formula, case, functional, remark, result
an NbOI2-type monolayer of NbOBr2, "at +4% strain along the metal-oxygen chain axis with the other axis held, relaxed from a polar start", HSE06 on r²SCAN+rVV10 geometries, not checked against measurements, calculated VBM–CBM gap 2.18 eV
"Sc-substituted AlN in the layered hexagonal phase, kept flat, with Sc at 41.7% cation-site occupancy", "on a wurtzite-phase (0001) template at -3% epitaxial strain, single quasirandom Al28Sc20N48 supercell", DFT (r2SCAN), the same calculation in HSE06 missed its lab check, calculated VBM–CBM gap (counting any defect levels) 1.72 eV